Calculated properties

| Formula | Space group | Case | Method | Remark | Work function Φ [eV] |
|---|---|---|---|---|---|
| VPt8 | - | (110) film, about 12 Å thick, with Ni for the outermost Pt | PBEsol | - | 4.72 |
| AgPd6Fe2 | C2/m | (100) face, 8.1 Å thick | HSE12s | - | 4.41 |
| AgRb5As2 | R-3m | (11-20) face, 8.9 Å thick | LDA | - | 2.76 |
| SnPtMg2 | P63/mmc | (11-20) face, 11.5 Å thick | AM05 | - | 3.82 |
| Sc5Ru4Pt | P4/mmm | (101) surface, 9.4 Å film | HSEsol | - | 3.46 |
| Al2Cu2Co | I4mm | (110) face, 4.2 Å thick | PBEsol | - | 4.69 |
| ZrTa5Ru6 | P2/m | (001) surface, 6.8 Å film | HSE06 | - | 4.79 |
| ordered Hf0.6Zr0.4S1.6Te0.4 | - | 2D sheet | PBEsol | - | 5.10 |
| NdTe | - | (001)-oriented film, film thickness ~10 Å | PBEsol+U | doubtful: the run may have ended in a false, metastable or unconverged electronic or spin state | 3.29 |
| Al5Ni2Nb | I4/mmm | (100) face, 3.9 Å thick | r2SCAN+rVV10 | - | 4.51 |
| BiCoLa3 | I4/mcm | (100) face, 3.7 Å thick | WC | - | 1.76 |
| InMgSrBa | F-43m | (110) face, 8.8 Å thick | PBEsol | - | 2.91 |